Relaxed structures from a DFT study of an O vacancy near the interface of SiO2 on the polar faces of Al0.25Ga0.75N

They can include metastable forms and reference structures, such as a clean host or a free molecule. Learned potentials proposed many of the starting structures, and made any amorphous part.

A reaction's end (Al20Ga59H8N75O72Si33), relaxed in r2SCAN:
267
Lattice="11.4786 0 0 -0.4415 11.4701 0 0.8757 -0.6175 24.9292" pbc="T T T"
N 2.283 8.849 0.409
N 8.513 7.213 0.492
N 4.619 11.071 0.602
N 9.428 4.184 0.685
N 6.259 4.921 0.746
N 3.323 5.78 0.737
N 0.176 6.475 0.724
N 1.057 3.425 0.844
N 5.439 7.937 0.753
N 10.769 9.606 0.849
N 7.798 10.345 0.833
N 1.895 0.444 0.865
N 10.386 1.156 0.923
N 7.239 1.92 0.852
N 4.161 2.728 0.959
Ga 8.05 5.434 1.25
Ga 10.308 7.748 1.239
Ga 4.099 9.307 1.217
Ga 6.799 0.102 1.341
Ga 3.76 0.879 1.319
Ga 11.174 4.728 1.342
Ga 1.929 7.055 1.282
Ga 7.23 8.539 1.317
Al 1.066 10.094 1.296
Ga 9.026 2.418 1.399
Ga 2.815 4.018 1.403
Al 5.044 6.189 1.426
Al 9.492 10.883 1.438
Al 0.606 1.685 1.46
Ga 5.938 3.197 1.496
N 8.052 5.474 3.244
N 10.288 7.749 3.219
N 4.113 9.247 3.228
N 1.117 10.009 3.205
N 6.787 0.109 3.295
N 3.74 0.881 3.289
N 0.639 1.67 3.322
N 8.988 2.428 3.344
N 2.823 4.025 3.349
N 11.186 4.715 3.288
N 5.025 6.233 3.313
N 1.985 7.04 3.269
N 7.177 8.51 3.269
N 9.457 10.821 3.311
N 5.929 3.228 3.412
Ga 1.964 0.356 3.882
Ga 10.337 1.149 3.932
Ga 4.137 2.683 3.941
Ga 1.05 3.462 3.945
Ga 9.407 4.233 3.924
Al 6.341 4.994 3.934
Al 3.274 5.77 3.918
Ga 0.176 6.507 3.88
Ga 8.53 7.246 3.899
Al 5.439 8.012 3.872
Al 2.394 8.784 3.894
Ga 10.793 9.528 3.868
Ga 7.674 10.298 3.921
Ga 4.586 11.042 3.917
Ga 7.224 1.893 3.966
N 1.951 0.361 5.826
N 6.342 4.991 5.828
N 3.243 5.777 5.82
N 5.428 8.049 5.786
N 2.416 8.761 5.82
N 10.789 9.534 5.816
N 10.332 1.133 5.867
N 7.205 1.856 5.904
N 4.128 2.671 5.884
N 1.009 3.465 5.878
N 9.456 4.233 5.874
N 0.198 6.472 5.856
N 8.538 7.266 5.854
N 7.636 10.331 5.879
N 4.612 11.028 5.886
Al 1.938 7.003 6.428
Al 6.778 0.106 6.487
Ga 3.713 0.862 6.479
Ga 0.63 1.644 6.475
Ga 8.994 2.417 6.459
Ga 5.911 3.204 6.492
Ga 2.794 3.978 6.46
Al 11.197 4.716 6.456
Ga 8.096 5.482 6.523
Ga 5.024 6.267 6.505
Ga 10.317 7.764 6.465
Ga 7.189 8.526 6.501
Al 4.154 9.276 6.457
Ga 1.069 10.054 6.462
Ga 9.444 10.802 6.453
N 11.196 4.684 8.342
N 1.94 6.977 8.33
N 6.772 0.122 8.385
N 3.685 0.902 8.436
N 0.663 1.593 8.42
N 8.989 2.399 8.379
N 5.878 3.241 8.447
N 2.823 3.934 8.396
N 10.292 7.787 8.414
N 4.191 9.247 8.371
N 1.08 10.112 8.429
N 9.452 10.783 8.391
N 8.049 5.459 8.476
N 5.073 6.261 8.502
N 7.147 8.495 8.468
Al 4.129 2.69 8.946
Ga 2.393 8.776 8.923
Ga 10.323 1.118 8.978
Ga 7.22 1.922 9.028
Ga 1.044 3.406 9.042
Ga 9.43 4.179 9.023
Ga 3.286 5.7 9.034
Ga 0.131 6.478 8.95
Ga 7.671 10.297 9.007
Ga 4.572 11.058 9.033
Al 1.972 0.387 9.056
Al 6.332 4.964 9.136
Ga 8.529 7.255 9.11
Ga 10.792 9.553 9.081
Al 5.434 8.022 9.155
N 4.096 2.739 10.782
N 10.312 1.129 10.883
N 9.444 4.111 10.934
N 0.165 6.498 10.878
N 2.372 8.699 10.859
N 7.704 10.299 10.926
N 2.005 0.403 11.01
N 7.264 1.922 10.982
N 1.003 3.318 10.988
N 3.213 5.733 11.021
N 4.542 11.031 11.02
N 6.325 4.94 11.099
N 8.549 7.251 11.053
N 10.839 9.588 11.084
Al 1.887 6.966 11.193
N 5.353 8.085 11.151
Ga 6.801 0.119 11.528
Ga 3.821 1.014 11.529
Ga 11.208 4.681 11.527
Ga 9.443 10.84 11.54
Al 0.56 1.549 11.571
Al 9.03 2.377 11.562
Ga 5.828 3.088 11.577
Ga 1.19 10.063 11.581
Ga 2.759 3.902 11.655
Ga 8.17 5.414 11.662
Ga 7.228 8.546 11.688
Al 3.955 9.345 11.662
Ga 4.983 6.22 11.804
Ga 10.342 7.75 11.752
O 5.059 1.933 13.021
O 2.684 9.751 13.117
O 11.714 0.957 13.188
H 2.809 3.794 13.173
O 6.94 -0.072 13.3
O 9.307 2.128 13.255
O 11.383 5.127 13.273
H 10.547 7.859 13.267
O 8.684 5.236 13.381
O 7.528 8.907 13.461
O 4.978 6.012 13.631
O 9.087 11.03 13.739
Si 10.292 1.075 13.962
Si 7.502 10.401 14.045
Si 10.073 5.219 14.194
Si 5.185 2.22 14.636
O 3.235 7.657 14.597
Si 2.995 9.245 14.681
O 6.366 3.36 14.758
O 4.402 9.973 14.933
Si 4.116 6.329 14.957
O 3.704 2.671 15.111
O 10.138 3.986 15.234
O 2.983 5.192 15.247
O 10.076 6.534 15.177
O 10.607 1.437 15.504
O 5.569 0.965 15.571
O 6.923 10.461 15.568
O 1.131 3.211 15.682
Si 2.673 3.702 15.805
O 1.87 9.514 15.813
O 7.728 5.557 15.88
Si 5.369 10.868 15.871
Si 11.046 2.932 16.021
Si 7.1 4.04 16.049
O 5.01 6.567 16.331
Si 8.92 6.639 16.284
O 8.607 8.236 16.524
O 10.894 9.632 16.64
O 8.111 2.979 16.735
O 5.891 4.239 17.116
Si 0.941 9.35 17.151
O 2.979 3.7 17.371
Si 9.448 9.363 17.35
O 4.899 10.498 17.366
O 10.595 3.03 17.587
Si 5.552 5.73 17.65
O 8.587 10.713 17.64
O 9.436 6.143 17.74
O 1.025 7.877 17.875
Si 9.036 2.935 18.078
O 1.426 10.477 18.235
O 6.885 6.243 18.476
Si 3.094 4.54 18.723
O 4.346 5.576 18.708
O 9.86 8.878 18.846
O 8.832 1.557 18.877
O 1.773 5.461 18.91
Si 8.396 5.749 18.921
Si 4.916 10.938 18.923
Si 8.448 0.001 18.975
O 4.466 0.818 19.097
O 8.543 4.136 19.067
O 6.879 -0.136 19.212
Si 1.341 6.99 19.224
Si 1.681 -0.446 19.767
O 3.346 3.37 19.796
O 4.433 9.655 19.822
O 2.601 7.712 19.93
O 2.118 1.09 20.015
Si 3.591 1.797 20.072
O 11.555 6.834 20.25
Si 9.945 9.81 20.183
O 11.175 10.845 20.17
O 8.877 6.473 20.281
O 8.649 10.753 20.28
Si 3.232 8.983 20.698
O 2.101 10.132 20.8
H 5.379 6.367 20.95
Si 10.171 7.093 21.047
H 5.798 6.964 21.091
O 10.05 8.686 21.317
O 4.407 1.878 21.457
O 5.736 -0.294 22.152
O 3.533 8.447 22.221
Si 5.286 1.179 22.6
O 10.086 6.448 22.561
O 5.338 4.255 23.22
O 6.489 1.996 23.321
O 11.586 4.311 23.326
O 2.936 5.368 23.252
O 1.265 7.528 23.348
O 5.916 8.507 23.256
O 10.259 1.965 23.36
O 8.832 4.133 23.389
O 7.412 6.232 23.434
O 1.56 0.944 23.512
O 8.684 8.341 23.541
Si 2.575 8.431 23.544
Ga 5.974 10.277 23.55
O 7.703 10.853 23.545
O 2.093 9.978 23.597
O 10.315 10.382 23.584
Ga 7.036 3.789 23.698
Ga 1.195 5.718 23.691
Si 8.952 6.761 23.683
O 4.141 0.789 23.757
Si 10.27 3.505 23.795
Ga 11.295 0.611 23.873
Si 4.407 5.38 23.866
Si 6.054 7.08 23.911
Si 2.752 0.035 24.041
Si 8.856 9.862 23.985
H 1.93 2.763 24.749
H 8.062 1.289 24.756
H 11.59 9.045 24.754
H 5.119 2.153 24.874

A reaction's end (Al20Ga59H8N75O72Si33), relaxed in r2SCAN:
267
Lattice="11.4786 0 0 -0.4415 11.4701 0 0.8757 -0.6175 24.9292" pbc="T T T"
N 2.296 8.805 0.424
N 8.535 7.194 0.511
N 4.626 11.075 0.58
N 9.372 4.152 0.673
N 6.209 4.923 0.721
N 3.274 5.747 0.672
N 0.15 6.418 0.712
N 5.484 7.974 0.705
N 1.87 0.389 0.86
N 10.373 1.137 0.937
N 7.21 1.919 0.865
N 4.111 2.707 0.943
N 1.017 3.378 0.876
N 10.759 9.56 0.859
N 7.798 10.35 0.855
Ga 8.013 5.415 1.239
Ga 4.104 9.306 1.196
Ga 3.734 0.854 1.296
Ga 11.13 4.678 1.35
Al 4.999 6.207 1.338
Ga 1.902 7.021 1.268
Ga 10.314 7.705 1.253
Ga 7.261 8.54 1.34
Al 1.059 10.047 1.288
Ga 6.792 0.098 1.355
Ga 9.003 2.393 1.407
Ga 2.768 3.991 1.419
Al 0.595 1.645 1.464
Ga 5.894 3.192 1.476
Al 9.498 10.862 1.453
N 8.028 5.459 3.233
N 10.282 7.725 3.228
N 4.106 9.233 3.207
N 1.107 9.982 3.203
N 6.776 0.097 3.304
N 3.725 0.862 3.275
N 0.63 1.643 3.328
N 11.16 4.69 3.294
N 4.998 6.235 3.255
N 1.969 7.017 3.255
N 7.174 8.498 3.278
N 9.452 10.801 3.323
N 8.972 2.409 3.352
N 5.906 3.22 3.395
N 2.806 4.011 3.354
Ga 1.954 0.329 3.879
Ga 10.327 1.132 3.937
Ga 4.12 2.664 3.933
Ga 1.03 3.439 3.944
Ga 9.381 4.216 3.926
Al 6.31 4.991 3.907
Al 3.263 5.758 3.904
Ga 0.165 6.48 3.882
Ga 8.521 7.225 3.9
Al 5.427 7.998 3.856
Al 2.387 8.762 3.881
Ga 10.788 9.505 3.873
Ga 7.667 10.289 3.928
Ga 4.572 11.028 3.911
Ga 7.204 1.887 3.963
N 1.942 0.345 5.825
N 6.324 4.984 5.808
N 3.235 5.765 5.809
N 5.417 8.035 5.773
N 2.409 8.744 5.809
N 10.78 9.519 5.82
N 10.321 1.121 5.871
N 7.189 1.849 5.901
N 4.115 2.657 5.877
N 0.997 3.451 5.877
N 9.439 4.222 5.874
N 0.189 6.456 5.856
N 8.527 7.251 5.853
N 7.626 10.32 5.883
N 4.6 11.015 5.88
Al 1.93 6.989 6.423
Al 4.145 9.262 6.45
Al 6.765 0.097 6.484
Ga 3.703 0.849 6.476
Ga 0.621 1.629 6.473
Ga 8.98 2.405 6.458
Ga 5.897 3.197 6.484
Ga 2.783 3.966 6.453
Al 11.184 4.702 6.454
Ga 8.078 5.47 6.518
Ga 5.012 6.257 6.5
Ga 10.308 7.748 6.464
Ga 7.178 8.514 6.496
Ga 1.062 10.037 6.459
Ga 9.436 10.788 6.454
N 11.186 4.673 8.34
N 1.933 6.967 8.325
N 6.763 0.114 8.382
N 3.677 0.893 8.433
N 0.655 1.583 8.418
N 8.979 2.39 8.378
N 5.868 3.234 8.441
N 2.815 3.925 8.39
N 10.282 7.776 8.412
N 4.183 9.238 8.367
N 1.073 10.1 8.426
N 9.444 10.773 8.391
N 8.038 5.45 8.472
N 5.064 6.253 8.498
N 7.137 8.487 8.464
Al 4.12 2.682 8.943
Ga 0.123 6.468 8.945
Ga 2.386 8.765 8.92
Ga 10.314 1.109 8.976
Ga 7.21 1.915 9.025
Ga 1.036 3.397 9.038
Ga 9.419 4.171 9.021
Ga 3.278 5.69 9.032
Ga 7.662 10.288 9.005
Ga 4.564 11.049 9.029
Al 1.963 0.376 9.05
Al 6.323 4.956 9.135
Ga 8.519 7.246 9.107
Ga 10.783 9.542 9.078
Al 5.426 8.014 9.153
N 4.091 2.732 10.781
N 10.305 1.124 10.881
N 9.437 4.107 10.933
N 0.159 6.493 10.871
N 2.366 8.691 10.858
N 7.697 10.294 10.925
N 1.997 0.395 11.003
N 7.258 1.918 10.978
N 0.998 3.312 10.985
N 3.208 5.726 11.021
N 4.537 11.027 11.019
N 6.32 4.935 11.098
N 8.54 7.247 11.05
N 5.347 8.081 11.148
N 10.832 9.582 11.08
Al 1.88 6.958 11.191
Ga 6.797 0.116 11.529
Ga 3.811 1.006 11.515
Ga 11.203 4.676 11.523
Ga 9.437 10.835 11.538
Al 0.554 1.543 11.566
Al 9.024 2.372 11.561
Ga 5.824 3.085 11.58
Ga 1.183 10.056 11.573
Ga 2.753 3.895 11.656
Ga 8.165 5.411 11.664
Ga 10.335 7.744 11.747
Ga 7.222 8.543 11.692
Al 3.949 9.34 11.662
Ga 4.98 6.217 11.803
O 5.073 1.961 13.031
O 2.693 9.751 13.113
O 11.714 0.952 13.182
H 2.804 3.787 13.174
O 6.943 -0.065 13.301
O 9.309 2.129 13.254
O 11.393 5.135 13.264
H 10.54 7.856 13.262
O 8.695 5.255 13.381
O 7.522 8.912 13.464
O 4.996 6.025 13.63
O 9.087 11.033 13.747
Si 10.296 1.077 13.963
Si 7.5 10.407 14.05
Si 10.086 5.231 14.19
Si 5.206 2.253 14.643
O 3.276 7.684 14.611
Si 3.013 9.268 14.682
O 6.384 3.395 14.768
O 4.404 10.024 14.933
Si 4.145 6.348 14.961
O 3.728 2.7 15.132
O 10.152 3.993 15.222
O 3.002 5.22 15.245
O 10.1 6.542 15.18
O 10.626 1.45 15.499
O 5.602 1.003 15.578
O 6.924 10.473 15.575
O 1.152 3.231 15.676
Si 2.69 3.734 15.811
O 1.887 9.534 15.812
O 7.754 5.575 15.894
Si 5.376 10.904 15.879
Si 11.067 2.946 16.011
Si 7.123 4.059 16.062
O 5.044 6.579 16.334
Si 8.948 6.656 16.29
O 8.634 8.254 16.517
O 8.135 2.992 16.738
O 10.923 9.645 16.651
O 5.923 4.26 17.139
Si 0.971 9.368 17.156
O 2.983 3.754 17.38
Si 9.472 9.379 17.35
O 4.888 10.549 17.373
O 10.624 3.056 17.578
O 8.617 10.734 17.632
Si 5.587 5.755 17.662
O 9.464 6.171 17.749
O 1.073 7.898 17.881
Si 9.068 2.955 18.076
O 1.458 10.486 18.247
O 6.915 6.269 18.496
Si 3.127 4.586 18.733
O 4.38 5.619 18.721
O 9.87 8.889 18.848
O 8.882 1.578 18.877
Si 8.427 5.768 18.93
Si 4.937 10.986 18.932
Si 8.478 0.027 18.964
O 1.818 5.511 18.953
O 4.489 0.863 19.145
O 8.571 4.154 19.064
O 6.906 -0.087 19.179
Si 1.38 7.039 19.248
Si 1.697 -0.415 19.767
O 3.381 3.411 19.801
O 4.47 9.698 19.83
O 2.084 1.144 19.946
O 2.609 7.787 19.987
Si 3.558 1.831 20.076
O 11.579 6.878 20.246
Si 9.954 9.821 20.184
O 11.202 10.834 20.179
O 8.912 6.473 20.299
O 8.667 10.774 20.273
Si 3.273 9.058 20.73
O 2.162 10.233 20.828
Si 10.201 7.113 21.05
O 10.046 8.702 21.323
O 4.256 1.876 21.525
O 5.845 -0.198 22.077
O 3.615 8.543 22.256
Si 5.203 1.17 22.597
O 10.162 6.477 22.568
O 5.284 4.432 23.133
O 6.199 8.68 23.143
O 11.37 4.281 23.24
O 8.703 4.013 23.345
H 3.555 6.352 23.341
O 1.434 7.263 23.26
O 10.181 1.878 23.385
O 6.303 2.059 23.384
O 7.538 6.268 23.412
O 1.564 0.854 23.479
O 2.568 4.267 23.513
H 5.131 6.612 23.547
Si 2.62 8.31 23.549
Ga 6.042 10.414 23.525
O 8.231 -0.523 23.583
O 8.775 8.363 23.589
O 10.368 10.356 23.621
O 4.135 0.572 23.735
Ga 6.918 3.831 23.692
Ga 1.156 5.477 23.685
Si 9.063 6.792 23.704
O 1.975 9.817 23.656
Si 10.139 3.429 23.777
Si 3.962 5.011 23.798
Ga 11.303 0.6 23.885
Si 6.329 7.291 23.855
Si 2.705 -0.103 24.028
Si 8.892 9.895 24.015
H 8.072 1.279 24.769
H 1.946 2.804 24.778
H 11.571 9.033 24.768
H 5.098 2.13 24.858

A reaction's end (Al20Ga59H8N75O72Si33), relaxed in HSE06:
267
Lattice="11.4786 0 0 -0.4415 11.4701 0 0.8757 -0.6175 24.9292" pbc="T T T"
N 2.289 8.851 0.417
N 8.517 7.219 0.499
N 4.622 11.075 0.617
N 9.43 4.189 0.696
N 3.326 5.781 0.747
N 0.181 6.478 0.737
N 6.259 4.923 0.754
N 5.443 7.941 0.769
N 1.901 0.446 0.879
N 10.386 1.163 0.935
N 7.24 1.924 0.866
N 1.059 3.428 0.858
N 10.773 9.608 0.859
N 7.8 10.346 0.85
N 4.162 2.727 0.968
Ga 10.312 7.751 1.247
Ga 4.102 9.31 1.224
Ga 3.764 0.88 1.335
Ga 11.176 4.73 1.349
Ga 8.049 5.44 1.252
Ga 1.934 7.059 1.287
Ga 7.233 8.539 1.325
Al 1.07 10.096 1.303
Ga 6.802 0.106 1.352
Ga 9.026 2.424 1.408
Ga 2.818 4.019 1.411
Al 5.046 6.191 1.433
Al 9.497 10.887 1.445
Al 0.607 1.686 1.469
Ga 5.937 3.201 1.504
N 8.052 5.476 3.246
N 10.289 7.75 3.224
N 4.113 9.25 3.233
N 1.12 10.009 3.211
N 6.788 0.112 3.304
N 3.742 0.883 3.3
N 0.641 1.671 3.329
N 11.186 4.718 3.294
N 5.026 6.235 3.319
N 1.986 7.042 3.273
N 7.178 8.512 3.275
N 9.458 10.822 3.317
N 8.987 2.431 3.351
N 5.929 3.23 3.418
N 2.824 4.028 3.355
Ga 1.965 0.357 3.884
Ga 10.337 1.151 3.932
Ga 4.138 2.687 3.946
Ga 1.049 3.465 3.946
Ga 9.407 4.236 3.927
Al 6.342 4.996 3.936
Al 3.274 5.773 3.921
Ga 0.178 6.509 3.883
Ga 8.528 7.247 3.902
Al 5.438 8.014 3.873
Al 2.397 8.784 3.898
Ga 10.795 9.528 3.868
Ga 7.674 10.3 3.922
Ga 4.587 11.043 3.922
Ga 7.224 1.895 3.97
N 1.95 0.362 5.826
N 6.342 4.992 5.828
N 3.243 5.777 5.822
N 5.428 8.049 5.785
N 2.414 8.761 5.822
N 10.788 9.535 5.815
N 10.332 1.134 5.866
N 7.204 1.858 5.905
N 4.127 2.672 5.887
N 1.009 3.465 5.878
N 9.454 4.235 5.874
N 0.197 6.474 5.856
N 8.537 7.267 5.855
N 7.636 10.331 5.879
N 4.611 11.029 5.887
Al 1.938 7.003 6.427
Ga 9.443 10.803 6.449
Al 6.777 0.107 6.485
Ga 3.712 0.863 6.477
Ga 0.629 1.644 6.471
Ga 8.994 2.418 6.456
Ga 5.909 3.206 6.49
Ga 2.793 3.979 6.458
Al 11.196 4.716 6.453
Ga 8.095 5.484 6.52
Ga 5.025 6.268 6.5
Ga 10.316 7.765 6.462
Ga 7.187 8.528 6.498
Al 4.155 9.275 6.453
Ga 1.067 10.055 6.458
N 11.194 4.682 8.337
N 1.939 6.977 8.33
N 6.77 0.122 8.381
N 3.683 0.9 8.431
N 0.66 1.593 8.415
N 8.987 2.399 8.375
N 5.876 3.242 8.443
N 2.82 3.934 8.391
N 10.288 7.787 8.408
N 4.19 9.247 8.365
N 1.077 10.112 8.423
N 9.449 10.782 8.385
N 8.047 5.458 8.471
N 5.072 6.261 8.494
N 7.145 8.496 8.463
Al 4.126 2.69 8.938
Ga 0.126 6.477 8.938
Ga 2.393 8.778 8.911
Al 1.968 0.387 9.047
Ga 10.32 1.116 8.968
Ga 7.218 1.923 9.019
Ga 1.042 3.405 9.034
Ga 9.426 4.178 9.014
Ga 3.288 5.698 9.026
Ga 7.668 10.297 8.998
Ga 4.57 11.056 9.024
Al 6.33 4.966 9.132
Ga 8.524 7.254 9.103
Al 5.433 8.021 9.148
Ga 10.787 9.552 9.073
N 4.093 2.736 10.773
N 2.367 8.702 10.845
N 10.307 1.126 10.87
N 9.441 4.113 10.923
N 0.164 6.496 10.863
N 7.701 10.3 10.915
N 2.002 0.4 11
N 7.26 1.922 10.97
N 0.998 3.318 10.978
N 3.21 5.734 11.008
N 8.544 7.25 11.044
N 4.537 11.03 11.009
N 6.319 4.939 11.094
N 5.349 8.085 11.14
N 10.834 9.588 11.072
Al 1.885 6.966 11.161
Ga 6.798 0.118 11.514
Ga 3.815 1.011 11.506
Al 9.029 2.377 11.543
Ga 11.203 4.681 11.518
Ga 9.439 10.84 11.531
Al 0.554 1.548 11.552
Ga 5.825 3.087 11.566
Ga 2.754 3.903 11.639
Ga 1.182 10.061 11.557
Ga 8.166 5.412 11.654
Ga 10.34 7.747 11.736
Ga 7.225 8.548 11.675
Al 3.95 9.342 11.651
Ga 4.976 6.222 11.795
O 5.059 1.955 13.016
O 2.697 9.715 13.112
O 11.709 0.947 13.164
O 9.312 2.132 13.233
H 2.81 3.796 13.162
O 6.929 -0.075 13.284
O 11.367 5.136 13.259
H 10.546 7.855 13.256
O 8.679 5.231 13.372
O 7.525 8.916 13.443
O 4.963 6.037 13.622
O 9.076 11.039 13.712
Si 10.291 1.076 13.938
Si 7.494 10.407 14.027
Si 10.064 5.219 14.186
Si 5.182 2.223 14.632
O 3.237 7.655 14.647
Si 2.992 9.239 14.686
O 6.358 3.361 14.771
O 4.385 9.984 14.949
Si 4.118 6.324 14.962
O 3.702 2.664 15.115
O 10.149 3.987 15.224
O 2.99 5.181 15.234
O 10.06 6.531 15.171
O 10.612 1.438 15.476
O 6.918 10.465 15.549
O 5.57 0.966 15.558
O 1.134 3.205 15.676
Si 2.672 3.699 15.802
O 1.852 9.514 15.803
O 7.725 5.545 15.886
Si 5.369 10.874 15.866
Si 11.049 2.927 16.005
Si 7.1 4.03 16.059
O 5.02 6.534 16.334
Si 8.914 6.627 16.285
O 8.603 8.221 16.533
O 10.885 9.618 16.644
O 8.12 2.974 16.732
O 5.904 4.22 17.137
Si 0.935 9.346 17.146
O 2.968 3.713 17.367
Si 9.441 9.351 17.354
O 4.92 10.513 17.369
O 10.601 3.013 17.571
O 8.575 10.695 17.643
Si 5.56 5.711 17.657
O 9.435 6.13 17.735
O 1.032 7.88 17.881
Si 9.046 2.923 18.07
O 1.415 10.478 18.224
O 6.891 6.223 18.483
Si 3.095 4.538 18.724
O 4.353 5.564 18.713
O 9.856 8.875 18.848
O 8.839 1.546 18.865
O 1.78 5.464 18.922
Si 8.404 5.732 18.919
Si 4.924 10.94 18.927
Si 8.449 -0.006 18.974
O 4.476 0.818 19.101
O 8.56 4.121 19.064
O 6.884 -0.138 19.228
Si 1.347 6.992 19.228
Si 1.679 -0.45 19.756
O 3.344 3.36 19.788
O 4.432 9.66 19.823
O 2.607 7.712 19.932
O 2.123 1.082 20.005
Si 3.592 1.791 20.069
Si 9.946 9.807 20.179
O 11.178 10.837 20.165
O 8.891 6.457 20.274
O 11.561 6.84 20.255
O 8.658 10.755 20.278
Si 3.232 8.985 20.696
O 2.098 10.127 20.786
H 5.424 6.375 20.951
Si 10.171 7.092 21.044
H 5.835 6.98 21.09
O 10.042 8.683 21.311
O 4.398 1.872 21.46
O 5.743 -0.281 22.175
O 3.526 8.456 22.223
Si 5.281 1.188 22.608
O 10.076 6.459 22.562
O 5.346 4.278 23.221
O 6.474 2.013 23.327
O 11.582 4.329 23.342
O 2.947 5.384 23.271
O 5.902 8.514 23.287
O 10.27 1.979 23.372
O 8.832 4.141 23.408
O 7.414 6.246 23.449
O 1.275 7.532 23.369
O 1.562 0.946 23.544
O 8.684 8.35 23.556
Si 2.58 8.437 23.554
O 2.104 9.983 23.613
Ga 5.979 10.285 23.565
O 10.314 10.389 23.615
O 7.706 10.856 23.573
Ga 7.035 3.798 23.705
Ga 1.206 5.723 23.705
Si 8.953 6.771 23.691
O 4.139 0.796 23.765
Si 10.271 3.517 23.808
Ga 11.295 0.619 23.886
Si 4.416 5.389 23.881
Si 6.058 7.087 23.932
Si 8.858 9.866 24.009
Si 2.757 0.038 24.058
H 8.064 1.29 24.771
H 1.931 2.755 24.765
H 11.596 9.053 24.766
H 5.12 2.143 24.885
